According to PBE0, Ba₃Br₂F₄ (space group #139) has a formation energy of -3.6 eV atom⁻¹.
According to HSE06 hybrid DFT, La₂O₃ (space group #62) has a computed lowest direct bandgap of 3.80 eV. Experiment gives La2O3 (C-form, Ia-3) an optical gap of 5.6 eV (film, onset of strong absorption, UV absorption edge).